Calculated properties

BaNdZn3GaO7 [P63mc] by r²SCAN -> maximum clamped-ion Pockels coefficient 0.61 pm/V